## bare TiN (100) substrate, C atom (bonded to H, O and C, and to Ti of the surface) of intact adsorbed MeCHO, adsorbed at an areal density of 0.86/nm²
r²SCAN+rVV10 results
C-H bond distance: 1.10 angstrom
C-O bond distance: 1.43 angstrom
r(C-C): 1.51 angstrom
adsorbate–surface C–Ti bond length: 2.24 angstrom
vertical offset Δz from the highest non-H atom of the pre-adsorption surface: 2.1 angstrom

## amorphous 1:1:4 indium-gallium-zinc oxide, Zn atom (bonded to 5 O at 1.94 to 2.21 Å), quenched sample no. 3, free of defects
LAK on r²SCAN geometries results
remark: such values missed their lab check; a learned potential made the glass
⁶⁷Zn quadrupolar coupling constant C_Q: 18.6 MHz

## GaSb, substitutional chromium on the gallium site
r²SCAN+rVV10 results
Bader charge on Cr for defect charge state q = 0: 0.76 e
Bader charge on Cr for defect charge state q = -1: 0.69 e

## hexagonal La2O3 (P-3m1), missing lanthanum atom, M_tot = 1 μ_B at q = -2, M_tot = 0 μ_B at q = -3
DD-r²SCAN results
remark: one charge is never the lowest (negative U)
offset ΔQ of the potential energy curve minima for charge states -2 and -3: 3.90 amu^½ Å
largest shift in atomic position between the relaxed -2 and -3 charge states: 0.26 angstrom

## amorphous InGaO_x (In/Ga = 1/5), O atom (bonded to 1 In and 2 Ga; 3.17 Å from the defect) at interstitial H (charge -1; as a hydroxyl; nearest metals Ga at 2.6 Å, Ga at 2.6 Å, In at 2.8 Å, Ga at 3.1 Å and Ga at 3.1 Å)
HSE06 on r²SCAN geometries results
remark: such values missed their lab check; a learned potential made the glass; metals trap two of the electrons, and in HSE06 such forms are almost never as stable as charge +1
electric quadrupole coupling constant C_Q of the O-17 nucleus: 4.85 MHz

## gaseous CrBr, name: chromium monobromide
ωB97M-V//ωB97X-D3(BJ) results
remark: a ground state's spin is unsure
E(anion//anion) − E(anion//neutral): -0.10 eV

## α-cristobalite SiO2(101) with 4.9 single Si-OH groups per nm², reaction O-HfCl3* + O → O-HfOCl2* + Cl (ligand's substitution by a radical; following O-H* + HfCl4 → O-HfCl3* + HCl; the grafted Hf is bonded to one O and one OH of the surface), slab model with a 1.63 nm² lateral cell
rev-vdW-DF2//r²SCAN+rVV10 results
remark: not checked against measurements
E(separated products) − E(separated reactants): -0.14 eV

## H-covered InP(001)-2×2, reaction Zn(C2H5)2(g) + H* → ZnC2H5* + C2H6(g) (exchange with a surface group; the molecule's C atom bonds to the surface group's H atom, and the rest of the molecule stays on the surface) at a surface P atom, one H on each dimer, 1.39 nm² cell
transition-state theory on ωB97M-V//r²SCAN+rVV10 results
remark: not checked against measurements
decadic logarithm of the rate per available site in 1/s, from the gas phase over the barrier, at 1 Torr and 400 °C: -3.5
decadic logarithm of the rate per available site in 1/s, from the gas phase over the barrier, at 1 Torr and 550 °C: -2.7
decadic logarithm of the rate per available site in 1/s, from the gas phase over the barrier, at 1 Torr and 700 °C: -2.0
log₁₀ of the first-order rate constant for reaction from the adsorbed state, in s⁻¹, at 400 °C: 2.9
log₁₀ of the first-order rate constant for reaction from the adsorbed state, in s⁻¹, at 550 °C: 4.7
log₁₀ of the first-order rate constant for reaction from the adsorbed state, in s⁻¹, at 700 °C: 5.9

## anatase TiO2 (I41/amd), Cr on Ti's site
DFT-HSE06 results
remark: this method missed its lab check on levels
zero-phonon line for electron capture in charge state 0: 1.87 eV
lattice reorganization energy λ (e⁻ capture, initial q = 0): 1.07 eV
average phonon energy for electron capture in charge state 0: 84 meV
lower limit of the Huang-Rhys parameter for electron capture at q = 0: 12.8
classical CC-diagram barrier to nonradiative electron trapping by a defect of charge 0: 0.15 eV
vertical emission energy for radiative electron capture by the 0 state: 0.80 eV

## V_O in a TiN(001)/m-ZrO2(010)/TiN(001) stack, 2.0 Å from the terminating plane of the electrode at interface 2, local bonding 1 Ti + 2 Zr, density per area 9.2×10¹³ cm⁻²
DFT-PBEsol results
remark: one site in one model
electrons donated by the defect to the electrode (Bader): 0.53

## bis(N,N'-diisopropylacetamidinato)cobalt adsorbed on bare Cu(111), associative (non-dissociative) adsorption at 0.67 nm⁻²
vdW-DF2 results
remark: partly dissociated, with a bond stretched by over 18%
d_min(Co_ads-Cu_surf): 2.71 angstrom

## m-HfO2(-111), clean surface, etch step *Hf + *OH + HCl(g) → *Hf-Cl + H2O(g) (HCl turning OH into H2O; once the site has reacted with 1 HCl), periodic surface cell, 1.31 nm² in area
r²SCAN+rVV10 results
zero-point energy correction to the activation barrier, relative to the adsorbed state: 0.02 eV
ΔZPE of the transition state relative to the separated reactants: 0.04 eV
ZPE correction to the adsorption energy before reaction: 0.02 eV

## Si0.5Ge0.5(100), with OH on each dimer's Si and H on its Ge, on alternate sides of the row, after replacing 3.3 OH per nm² by F, periodic surface cell, 1.23 nm² in area
r²SCAN+rVV10 results
remark: one random arrangement of the alloy
number of broken back bonds per cell: 0.0

## Ni at the coincidence interface of Cu(111) with Ti-terminated TiN(111), one solute atom per 0.66 nm², matched at 4:3 surface cells, rotated by 30°, TiN strained by -2.4% and -2.4%
DFT-PBEsol results
remark: the same calculation in r2SCAN missed its lab check; an idealized interface, with no sites tried inside the TiN; the conductor would break within itself first
Δ(2γ_int) per solute atom in the Rice-Wang model, solute on the Cu fracture surface (negative = embrittling): 0.25 eV

## interstitial H in amorphous In-Zn-O with an In/Zn atomic ratio of 1/3, structure 1, 153 atoms per cell
DD-PBE0 results
remark: a learned potential made the glass; not checked against measurements
position of the (+1/-1) defect level below the bottom of the conduction band (energetically most favourable site for each charge, hydride centres only at -1): -0.82 eV
(+1/-1) charge transition level below the conduction band minimum, between the most stable site of each charge state: -0.26 eV

## β-N4Si3, substitutional boron on the silicon site, direction-averaged, q = -1, n_def = 1e20 cm⁻³, carrier-phonon scattering not included
PBEsol (partly with r²SCAN force constants) + T-matrix and Boltzmann transport results
remark: the same calculation in r2SCAN missed its lab check on dopants that give free carriers; this method makes the pure crystal's conductivity far too high
lattice thermal conductivity at 300 K with defect scattering from the mass difference only: 147 W/m·K